{"formula": "CH3CH2CH3 adsorbed on Al-terminated Ni2Al3(10-11)", "xc": "rev-vdW-DF2", "remark": "this method missed its lab check", "E_ad (negative = bound) [eV]": -0.30, "reaction energy of formation from gaseous CH4 and gaseous H2 [eV]": 1.03}
{"formula": "amorphous In-Ga-Zn oxide (In:Ga:Zn = 3:1:1)", "case": "O atom (neighbours In at 2.03 Å (which has 6 O), In at 2.05 Å (6 O), In at 2.10 Å (6 O)), defect-free, quenched sample 8", "xc": "r²SCAN", "remark": "not checked against measurements; a learned potential made the glass", "initial-state O 1s core-level shift (CLS) from the mean O binding energy in the defect-free film [eV]": -0.67}